Computed values

MgO in Fm-3m, Ni on Mg's site, net spin 2 μB at charge 0 and 1 μB at charge -1; HISS (remark: this method missed its lab check); acceptor level (0/−1) above E_v 6.07 eV; acceptor level (0/−1) below E_c 1.74 eV
interstitial oxygen in low-density amorphous InGaZnO4 (5.24 g/cm³), at a site where it rests at charge 0 as a peroxide ion, with O bonded to Ga at 1.93 Å, Zn at 2.25 Å, In at 2.48 Å, and O bonded to Zn at 2.11 Å, In at 2.15 Å, Zn at 2.38 Å; r2SCAN (remark: a learned potential made the glass; not checked against measurements, and a related check on crystals missed; one site in one model; includes a lasting rearrangement of the glass); transition level (0/−2) above E_v 0.44 eV
bixbyite dysprosia, Na-on-Dy substitution, lattice site of multiplicity 8 and Wyckoff letter a, bonded to 6 O, bond lengths averaging 2.28 Å; DD-RSH-CAM (remark: the host's gap may be too wide; 4f levels left out); triple donor level (+3/+2) above E_v 0.93 eV; triple donor level (+3/+2) below E_c 5.79 eV; transition level (+2/−1) above E_v 1.92 eV; transition level (+2/−1) below E_c 4.81 eV; double acceptor level (−1/−2) above E_v 2.29 eV; double acceptor level (−1/−2) below E_c 4.43 eV
monoclinic hafnia, H–W complex (H_{i}–W_{Hf}), N↑ − N↓ equivalent to 1 μB at q = -2 and 0 μB at q = -3; r2SCAN (remark: this method missed its lab check); triple acceptor level (−2/−3) above E_v 4.37 eV; triple acceptor level (−2/−3) below E_c 0.21 eV
cubic indium(III) phosphide in F-43m, No. 216, P interstitial, N↑ − N↓ equivalent to 1 μB at q = 0 and 0 μB at q = -1; DD-r2SCAN; acceptor level (0/−1) above E_v 1.33 eV; acceptor level (0/−1) below E_c 0.15 eV
wurtzite aluminum nitride in P6_3mc, No. 186, vacancy–Sc complex (V_{Al}–Sc_{Al}), N↑ − N↓ equivalent to 3 μB at q = 0 and 2 μB at q = -1; r2SCAN (remark: the spin is unsure; this method missed its lab check); acceptor level (0/−1) above E_v 1.29 eV; acceptor level (0/−1) below E_c 3.62 eV
bromellite (beryllia), F–B complex (F_{O}–B_{Be}), global-minimum configuration found for each charge state; HSE06 (remark: not checked against measurements); acceptor level (0/−1) above E_v 7.71 eV; pressure coefficient of ε(0/-1) − E_V 34 meV/GPa; pressure coefficient of E_C − ε(0/-1) 16 meV/GPa
argutite (germania), vacancy–Al complex (V_{O}–Al_{Ge}), global-minimum configuration found for each charge state; r2SCAN (remark: its two charges lie on unlike sites or axes; not checked against measurements); transition level (+1/−1) above E_v 1.96 eV; pressure coefficient of ε(+1/-1) − E_V 3 meV/GPa; pressure coefficient of E_C − ε(+1/-1) 49 meV/GPa
wurtzite ZnO in P63mc, Co on Zn's site, net spin 4 μB at charge +1 and 3 μB at charge 0; DD-r2SCAN; donor level (+1/0) above E_v 1.44 eV; donor level (+1/0) below E_c 1.91 eV
zinc blende aluminum arsenide in F-43m, No. 216, Al antisite on the As site, N↑ − N↓ equivalent to 3 μB at q = +1 and 2 μB at q = 0; r2SCAN (remark: this method missed its lab check); donor level (+1/0) above E_v 0.53 eV; donor level (+1/0) below E_c 1.28 eV
zinc blende ZnS in F-43m, No. 216, vacancy–Na complex (V_{S}–Na_{Zn}), global-minimum configuration found for each charge state; DD-r2SCAN (remark: not checked against measurements); transition level (+1/−1) above E_v 2.21 eV; pressure coefficient of ε(+1/-1) − E_V -103 meV/GPa; pressure coefficient of E_C − ε(+1/-1) 165 meV/GPa
rhombohedral BTO in R3m, No. 160, Be-on-Ba substitution; DD-RSH-CAM (remark: the carriers may be the host's own; a charge may not be stable); transition level (+2/0) above E_v 1.69 eV; transition level (+2/0) below E_c 3.50 eV